crystal  symmetry  case  functional  remark  result
Al3B2P4Sb  R3m  fixed Al3B2As4Sb cell  r²SCAN  -  density of states within about 0.2 eV of the Fermi level 0.101 states/eV per atom
Sn2LaBaGe2  P-3m1  -  HSE06  -  density of states within about 0.2 eV of the Fermi level 0.389 states/eV per atom
ordered MnS0.4Te0.6  R3m  fixed Zn5S2Te3 cell  PBEsol  -  density of states within about 0.2 eV of the Fermi level 0.743 states/eV per atom; spin polarisation near the Fermi level -21.16 %; largest spin moment on one atom 4.116 μB
PtPdSe4  C2/m  +0.75% biaxial strain in the (100) plane  r2SCAN+D3(BJ)-ATM  -  density of states within about 0.2 eV of the Fermi level 0.305 states/eV per atom; energy relative to the unstrained cell 1.219 meV/atom; mean in-plane stress, positive in tension 1.220 GPa
PbSi3C6  Cm  under 10 GPa pressure  HSE06  -  density of states within about 0.2 eV of the Fermi level 0.108 states/eV per atom
Ba2Hg3Ga  Pmm2  on the lattice of Ba2Ag3Ga  HSE06  doubtful  density of states within about 0.2 eV of the Fermi level 0.625 states/eV per atom
Ca3ZnAl3Ga2  P-62m  -  r2SCAN+D3(BJ)  -  density of states within about 0.2 eV of the Fermi level 0.365 states/eV per atom
Zr3BN  R32  -  PBEsol  -  density of states within about 0.2 eV of the Fermi level 0.595 states/eV per atom; shear modulus (Hill average) 84.92 GPa; Young's modulus (Hill average) 218.4 GPa; elastic constant C11 277.4 GPa; elastic constant C12 116.2 GPa; elastic constant C13 117.7 GPa
Heusler SnPd2Y  -  -  SOGGA  -  density of states within about 0.2 eV of the Fermi level 0.508 states/eV per atom; mean Fermi velocity 5.082 10⁵ m/s
AlZn3Mg2  R-3m  biaxially strained by +0.8% in the (0001) plane  r²SCAN  -  density of states within about 0.2 eV of the Fermi level 0.311 states/eV per atom; energy relative to the unstrained cell 0.843 meV/atom; mean in-plane stress, positive in tension 0.978 GPa
MgY3N  Pm-3m  +3% biaxial strain in the (001) plane, other dimensions held  optB86b-vdW  doubtful: the average over energy may be far from the value at the Fermi level itself, and can even change the other way  density of states within about 0.2 eV of the Fermi level 1.053 states/eV per atom
BiAu3S4  I-42m  -  HSE06  -  density of states within about 0.2 eV of the Fermi level 0.422 states/eV per atom